First-principles data

* La3O6Sc (Amm2): r2SCAN+D3(BJ) V/N 15.6 Å^3/atom
* CoIr2Ni (I4/mmm), Zn_Co center, 11.1% Zn substitution: DFT (PBEsol) density of electronic states g(E) within roughly 0.4 eV on either side of the Fermi level 1.448 states/eV per atom, spin polarization near E_F -1.87 %, largest on-site spin moment 0.866 μ_B
* Co2SnZr2 (Cmmm): DFT (PBEsol) heat of formation -0.47 eV atom⁻¹
* (010)-oriented AgNi3SbSn2 surface (Cm), d_slab = 4.1 Å: PBEsol+DMFT theoretical band gap 0.00 eV
* Ag2AsCuS4 (C2): r2SCAN meta-GGA V/N 20.9 Å^3/atom
* AsPdY (P31m), Ge_As center (next to 3 Pd and 6 Y), on 1 of 9 sublattice sites: HSE06 hybrid DFT theoretical energy of the lowest unoccupied state relative to the highest occupied state 0.000 eV
* Cs3CuF6 (P-1): DFT (PBEsol) largest on-site spin moment 1.113 μ_B
* Ag2SbSc (P4/mmm), Nb_Sc center, on 1 of 8 sublattice sites: DFT (PBEsol) density of electronic states g(E) within roughly 0.4 eV on either side of the Fermi level 0.363 states/eV per atom
* (111)-oriented AsNi2 surface (Fm-3m), d_slab = 9.3 Å: r2SCAN meta-GGA theoretical band gap 0.00 eV
* Ba2CuGa3Ge4 (C222), In_Ga center (4-fold site), on 1 of 9 sublattice sites: SG4 density of electronic states g(E) within roughly 0.4 eV on either side of the Fermi level 0.320 states/eV per atom
* Mo3Se7TeW (P3m1): r2SCAN+D3(BJ) a-axis length 3.327 Å, c-axis lattice parameter 26.33 Å
* Ca3Ga3Ge2Pd (P-62m): MACE-MPA-0 (machine-learned potential) V/N 20.9 Å^3/atom
* (111)-oriented CHf2Rh6 surface (Fm-3m), d_slab = 13.7 Å: HSE12 density of electronic states g(E) within roughly 0.2 eV on either side of the Fermi level 0.557 states/eV per atom
* zircon-type LuO4V (I41/amd), P_O center, 4.17% P substitution: mBEEF net spin magnetization integrated over the cell 1.001 μ_B, largest on-site spin moment 0.358 μ_B
* In3N2Y9 (P-3m1), O_N center, on 1 of 4 sublattice sites: DFT (PBEsol) density of electronic states g(E) within roughly 0.4 eV on either side of the Fermi level 0.694 states/eV per atom
* Au2In2Pd3Sn (R3m): DFT (PBEsol) heat of formation -0.29 eV atom⁻¹
* CoFe6Ge (P4/mmm), Ir_Co center, on 1 of 4 sublattice sites: DFT (PBEsol) density of electronic states g(E) within roughly 0.4 eV on either side of the Fermi level 0.896 states/eV per atom, spin polarization near E_F -16.02 %, net spin magnetization integrated over the cell 57.76 μ_B, largest on-site spin moment 2.432 μ_B
* (11-20)-oriented ILaNiO6 surface (P312), d_slab = 10.4 Å: r2SCAN+rVV10 net magnetic moment μ 0.11 μB per atom
* HgMgO2 (R-3m): MACE-MPA-0+D3(BJ) (machine-learned potential) bulk elastic modulus 96 GPa
* CaIrO6Sr3 (R-3c), S_O center, on 1 of 24 sublattice sites: HSE06 hybrid DFT theoretical width of the largest electronic gap close to E_F 2.014 eV, theoretical energy of the lowest unoccupied state relative to the highest occupied state 1.287 eV, net spin magnetization integrated over the cell 4 μ_B, largest on-site spin moment 0.592 μ_B
* (101)-oriented Ag2In surface (I41/amd), d_slab = 8.2 Å: r2SCAN meta-GGA γ_surf 0.85 J/m²
* Ba2MgZn3Si4 (P-4m2), Pb substituting for Si (site 1 of 3), 12.5% Pb: rMS-RPBEl (remark: doubtful) density of electronic states g(E) within roughly 0.4 eV on either side of the Fermi level 0.269 states/eV per atom
* WAl4 (Cm), Ta substituting for W (10-fold site), 1 in 6: PET-OMat-S (machine-learned potential) substitution energy 0.12 eV
* Ir2Pt, (010)-oriented slab, around 12 Å in thickness: r2SCAN meta-GGA density of electronic states g(E) within roughly 0.2 eV on either side of the Fermi level 1.036 states/eV per atom